Computed values

Formula & Case & Theory & Remark & Joint adsorption energy of the two molecules in the pre-reaction state, bound if negative [eV] & Reaction energy from separated reactants to separated products, best site found [eV] \\
\hline
α-cristobalite SiO2(101) with 4.9 single silanols per nm² & reaction O-Hf(NEt2)3* + H2O + H2O → O-Hf(NEt2)2(OH)* + HNEt2 + H2O (co-reactant's ligand exchange; following O-H* + Hf(NEt2)4 → O-Hf(NEt2)3* + HNEt2; the grafted Hf is bonded to one O and one OH of the surface), 1.63 nm² cell & rev-vdW-DF2//r2SCAN+rVV10 & not checked against measurements & -1.10 & -0.57 \\